DFT results

Compound	Symmetry	Functional	Result
LaRh2GaSb	P4/nmm	r2SCAN	electrons per atom (filled shells, La 5d) 2.1; band centre from the Fermi level (filled shells, La 5d) -2.52 eV; electrons per atom (filled shells, La 4f) 0.2; band centre from the Fermi level (filled shells, La 4f) -1.80 eV; electrons per atom (filled shells, Rh 4d) 8.4; band centre from the Fermi level (filled shells, Rh 4d) -2.59 eV
KCeBe2H8	R-3m	r2SCAN	electrons per atom (filled shells, H 1s) 1.1; band centre from the valence band top (filled shells, H 1s) -4.01 eV
BaLaPd10	Pmmm	r2SCAN	electrons per atom (filled shells, Ba 5p) 6.0; band centre from the Fermi level (filled shells, Ba 5p) -12.78 eV; electrons per atom (filled shells, La 5d) 1.8; band centre from the Fermi level (filled shells, La 5d) -2.69 eV; electrons per atom (filled shells, La 4f) 0.2; band centre from the Fermi level (filled shells, La 4f) -2.02 eV
Na3EuF6	R-3	r2SCAN	electrons per atom (filled shells, Eu 5d) 1.0; band centre from the valence band top (filled shells, Eu 5d) -3.13 eV; electrons per atom (filled shells, Eu 4f) 6.1; band centre from the valence band top (filled shells, Eu 4f) -0.63 eV; electrons per atom (filled shells, F 2p) 5.7; band centre from the valence band top (filled shells, F 2p) -2.51 eV
NbVW	P4/nmm	r2SCAN	electrons per atom (filled shells, Nb 4d) 4.3; band centre from the Fermi level (filled shells, Nb 4d) -2.03 eV; electrons per atom (filled shells, V 3d) 3.9; band centre from the Fermi level (filled shells, V 3d) -1.42 eV; electrons per atom (filled shells, W 5d) 5.0; band centre from the Fermi level (filled shells, W 5d) -2.12 eV
ScHfRuRh	P4mm	r2SCAN	electrons per atom (filled shells, Rh 4d) 8.4; band centre from the Fermi level (filled shells, Rh 4d) -3.18 eV
Ca5MgSe6	C2/m	r2SCAN+rVV10	electrons per atom (filled shells, Se 4p) 5.4; band centre from the valence band top (filled shells, Se 4p) -1.62 eV
Y2PoS2	P-3m1	r2SCAN+rVV10	electrons per atom (filled shells, Y 4d) 1.8; electrons per atom (filled shells, Po 6p) 4.7; band centre from the valence band top (filled shells, Po 6p) -1.62 eV; electrons per atom (filled shells, S 3p) 4.7; band centre from the valence band top (filled shells, S 3p) -2.90 eV